| formula | symmetry | case | functional | result |
|---|---|---|---|---|
| Mn7Ni17Sn8 | Fm-3m | (1 1 0)-oriented surface | RPBE | RPBE adsorption energy of C 1.94 eV; RPBE adsorption energy of O -0.01 eV; RPBE adsorption energy difference E_ads(C) − E_ads(O) 1.95 eV |
| Sc3Hf2TiC4 | P-3m1 | isolated O impurity | LDA | ΔH_sol(O on C site) -8.07 eV; C-site substitutional solution enthalpy of O at solute saturation -0.80 eV; misfit volume of substitutional oxygen on the carbon sublattice -4.5 Å^3 |